Calculated properties

At the PBEsol + dilute-defect thermodynamics level, Ru2Al3 in I4/mmm, No. 139 (0.2 at.% Ru-rich) (remark: the same calculation in r2SCAN missed its lab check on diffusion in compounds; a lower path may exist; uses lower magnetic states in which it wasn't relaxed) shows a Q_eff (E_f + Em) for diffusion via Ru interstitials, ⊥ c, 300 °C of 5.28 eV.